First-principles data

crystal, space group, system, theory, remark, result, expt.
rhombohedral Sr2CuO2Br, "R-3m, No. 166", -, hybrid DFT (HSE06), -, calculated smallest direct gap 4.265 eV, -
orthorhombic Pb2SnS3(0 1 0) slab, "Pmmn, No. 59", 6.2 Å film, DFT-PBEsol, doubtful: the gap is so narrow that the bands may be crossed or inverted, calculated smallest direct gap 0.453 eV, -
Sr4O3F2, C2/m, "(001) surface, 15.3 Å film", HSE12, -, calculated smallest direct gap 4.900 eV, -
Na3H2I, Immm, -, HISS, -, calculated smallest direct gap 5.448 eV; directional harmonic mean hole mass ⟨1/m_h*⟩⁻¹ 1.288 m_e, -
tetragonal Cs4TeHI(1 0 0) slab, "I4mm, No. 107", 8.5 Å film, HSEsol, -, calculated smallest direct gap 1.379 eV, -
tetragonal AuO(1 1 0) slab, "I4_1/a, No. 88", 9.6 Å film, hybrid DFT (HSE06), -, calculated smallest direct gap 0.483 eV, -
monoclinic Ga2PAs, "P2_1/m, No. 11", -, HSE12, -, calculated smallest direct gap 1.342 eV, "GaP0.5As0.5 (alloy, F-43m): smallest direct gap 2.04 eV (polycrystal, 1e+17 carriers per cm³, 300 K, electroreflectance)"
IrAsTe, -, "(010)-cut slab, about 12 Å thick", hybrid DFT (HSE06), -, calculated smallest direct gap 1.186 eV, -
tetragonal Zn2SeTe(1 1 0) slab, "I-42d, No. 122", 6.2 Å film, N12-SX, -, calculated smallest direct gap 2.721 eV, "bulk ZnSe0.5Te0.5 (alloy, F-43m): band gap 2.12 eV"
trigonal Mg2CdHgTe4(11-20) slab, "P3m1, No. 156", 9.2 Å film, DFT-PBEsol, -, calculated smallest direct gap 1.657 eV, -
orthorhombic TiO2, "Pnma, No. 62", -, WC, -, calculated smallest direct gap 3.128 eV, "TiO2 (anatase, I41/amd): smallest direct gap 3.5 eV"
HgZn4Te5, Imm2, -, DFT-PBEsol, -, calculated smallest direct gap 0.670 eV, -
rhombohedral Cd4HgSe2Te3(0 1 0) slab, "R3m, No. 160", 4.5 Å film, hybrid DFT (HSE06), -, calculated smallest direct gap 2.546 eV, -
tetragonal K3OBr, "P4/mbm, No. 127", -, hybrid DFT (HSE06), -, calculated smallest direct gap 2.142 eV, -
KO3I, P21/m, -, HSE06@PBE, -, calculated smallest direct gap 4.135 eV, "KO3I (P1): optical gap 4.02 eV (single crystal, 298 K, optical absorption edge)"
orthorhombic CsLi2Sb, "Pmmn, No. 59", -, hybrid DFT (HSE06), -, calculated smallest direct gap 1.403 eV, -